- cubic Ir(111)/cubic K2Pt(111) junction: r2SCAN+rVV10 (remark: this method failed a lab check: work of separation) separation work 1.75 J/m²
- rhombohedral B6P(10-11)/rhombohedral GeTe(11-20) junction: r2SCAN+rVV10 separation work 2.10 J/m², minimum interfacial distance 2.15 Å, interface dipole 0.770 eV
- cubic KCl(100) grown on orthorhombic BaZnF4(010): r2SCAN+rVV10 with HSE06 band edges VBO (KCl − BaZnF4) 1.51 eV, CBO (KCl − BaZnF4) 0.936 eV
- I4/mmm Li2CN2(101) on R3m GeTe(11-20): r2SCAN+rVV10 with HSE06 band edges VBO (Li2CN2 − GeTe) -1.49 eV, CBO (Li2CN2 − GeTe) 2.72 eV